Simulation summary

At the DD-r2SCAN level, a missing selenium atom adjacent to interstitial hydrogen in sphalerite ZnSe (most stable configuration of each charge state) (remark: not checked against measurements) shows a lowest principal value of the force dipole tensor at defect charge q = +1, Fermi level at the top of the valence band (positive when it dilates the crystal) of -4.3 eV, a second-largest principal value of the elastic dipole tensor P_ij at q = +1 with the Fermi level at the valence band edge (positive sign for expansion) of 2.4 eV and a largest principal value of the elastic dipole tensor in charge state +1 with the Fermi level at the VBM (positive for lattice expansion) of 3.1 eV.

According to HSE, zirconium replacing scandium adjacent to a missing scandium atom in cubic Sc2O3 (most stable configuration of each charge state) (remark: not checked against measurements) has a lowest principal value of the force dipole tensor at defect charge q = -2, Fermi level at the top of the valence band (positive when it dilates the crystal) of 7.5 eV, a second-largest principal value of the elastic dipole tensor P_ij at q = -2 with the Fermi level at the valence band edge (positive sign for expansion) of 8.4 eV and a largest principal value of the elastic dipole tensor in charge state -2 with the Fermi level at the VBM (positive for lattice expansion) of 15.8 eV.

According to DD-r2SCAN, aluminum replacing germanium adjacent to antimony replacing germanium in rutile GeO2 (most stable configuration of each charge state) (remark: not checked against measurements) has a lowest principal value of the force dipole tensor at defect charge q = 0 (positive when it dilates the crystal) of 7.4 eV, a second-largest principal component of the elastic dipole tensor for charge state 0 (positive if the defect expands the lattice) of 10.8 eV and a maximum eigenvalue of the elastic dipole tensor P_ij for q = 0 (positive = expansive) of 12.5 eV.

According to HSE, germanium replacing silicon adjacent to a missing silicon atom in low quartz (SiO2) (most stable configuration of each charge state) (remark: depends on the cell's size; the supercell may bias an open shell's anisotropy; not checked against measurements) has a lowest principal value of the force dipole tensor at defect charge q = -1, Fermi level at the top of the valence band (positive when it dilates the crystal) of -31.6 eV, a second-largest principal value of the elastic dipole tensor P_ij at q = -1 with the Fermi level at the valence band edge (positive sign for expansion) of -11.9 eV and a largest principal value of the elastic dipole tensor in charge state -1 with the Fermi level at the VBM (positive for lattice expansion) of 7.3 eV.